Simulation summary

aqueous [Ta(C₄H₅NO₄)(OH)₃] complex, distorted octahedral, singlet, ligand bound by 1 amine N and 2 carboxyl O; ligand, in any protonation state: L-aspartate
functional: ωB97M-V/SMD//B3LYP-D4 with no outer waters
ε_HOMO: -10.499 eV
LUMO level (possibly a diffuse orbital): 0.708 eV
continuum-model energy of solvation: -163.4 kJ/mol
dipole moment μ: 11.71 D

a-Si:H (10% H, H₁₂Si₁₀₈ cell), reaction Si-Si + H2 → Si-H + H-Si of one molecule with one Si-Si bond, at one 2.43 Å bond picked for a low product, with the attacked Si bonded to 4 Si, and the leaving Si to 4 Si at angles of 62°, 91° and 119° to the bond
functional: r²SCAN+rVV10
remark: barely checked against measurements; a learned potential made the glass; probably about 0.2 eV too low, to judge by coupled cluster on molecules; the highest of 2 saddles; a higher saddle may lie on the way
ΔE‡ relative to the molecule's lowest minimum beside the bond: 1.13 eV

SnF4(001), reaction Sn(acac)4* → Sn vacancy + Sn(acac)4(g) at a top Sn atom (originally bonded to 6 F), 1.65 nm² cell
functional: r²SCAN+rVV10
remark: not checked against measurements; a state is an ion pair, not a neutral adsorbed molecule; a state may be metastable; crowded by its periodic images
E_des of the etch product: 4.37 eV

the gas-phase dissociation B(CH2Ph)Cl2 → BCl2 + CH2Ph
functional: PBE0-D3(BJ)//ωB97X-D3(BJ)
remark: not checked against measurements
bond dissociation energy D_0: 3.80 eV